Computed values

We ran PET-OMAD-S (machine-learned potential) on Ge1 Hf3 O8 (space group P-43m) and found that its volume is 10.5 Å³/atom.
When ordered Al₀.₂₅In₀.₂₅Ga₀.₅Sb (space group Pm) (+1.6% biaxial strain in the (001) plane, other dimensions held) is calculated with PET-OMAD-S (machine-learned potential), the energy relative to the unstrained cell is 5.224 meV/atom and the mean in-plane stress, positive in tension is 1.667 GPa.
When N2 Nb1 Ti1 (space group P-6m2) (at 4 GPa) is calculated with PBEsol, the density of states within about 0.2 eV of the Fermi level is 0.447 states/eV per atom and the mean Fermi velocity is 3.805 10⁵ m/s.
When KLaTi2O6 (space group Fm-3m) is calculated with HSEsol, the computed smallest direct gap is 3.123 eV.
We ran PBEsol on Al5 Co1 Cu1 (space group Cm) (-1% biaxial strain in the (010) plane) and found that its longest distance from Al to its first shell of neighbours is 2.969 Å and its strain normal to the (010) plane is 1.212 %.
When ordered W₀.₇₅Mo₀.₂₅O₃ (space group Pmm2) (-2.4% biaxial strain in the (001) plane) is calculated with HSE06@PBE, the computed smallest direct gap is 1.957 eV.
When a free-standing 2D crystal of ordered InTe₀.₂₅Se₀.₂₅S₀.₅ is calculated with PBEsol, the hole mass (harmonic mean over directions) is 0.254 m_e.
When PbSi3C3Sn (space group P3m1) (-3% uniaxial strain along [11-20]) is calculated with rev-vdW-DF2, the uniaxial stress, positive in tension is -7.634 GPa.
When C1 N2 Ti2 Zr1 (space group P3m1) is calculated with PBEsol, the density of states within about 0.2 eV of the Fermi level is 0.371 states/eV per atom.
We ran PBEsol on ordered Zr₀.₅Ti₀.₅Ge (space group Pmma) (+2% biaxial strain in the (001) plane) and found that its lattice constant a is 7.741 Å, its lattice constant b is 3.897 Å, its lattice constant c is 4.577 Å, its density is 6.839 g/cm³, its mean distance to the nearest neighbour is 2.746 Å and its shortest distance from Ti to its first shell of neighbours is 2.746 Å.
We ran rev-vdW-DF2 on ZrSnTe4 (space group P3m1) (on the lattice of TiSnTe4) and found that its density of states within about 0.2 eV of the Fermi level is 0.456 states/eV per atom.
When SbFeO3 (space group R3c) is calculated with PET-OMat-S (machine-learned potential), the volume is 13.7 Å³/atom.
When Li4NbO4 (space group I4/m) (at 8 GPa) is calculated with PBEsol, the density of states within about 0.2 eV of the Fermi level is 0.028 states/eV per atom.
When Pb2HfTiO6 (space group I4mm) (at 7.5 GPa) is calculated with PBEsol, the hole mass (harmonic mean over directions) is 0.457 m_e.
We ran PET-OMat-S (machine-learned potential) on Co3 Ni1 Ru1 Si10 (space group Cm) and found that its shear modulus (Hill average) is 53.44 GPa, its Young's modulus (Hill average) is 143.9 GPa, its Poisson's ratio (Hill average) is 0.347, its longitudinal speed of sound in a polycrystal is 6.677 km/s, its transverse speed of sound in a polycrystal is 3.234 km/s and its elastic Debye temperature is 455.8 K.
When As1 F1 H4 (space group P6₃mc) is calculated with PBE+D4 (remark: doubtful), the hole mass (harmonic mean over directions) is 4.302 m_e.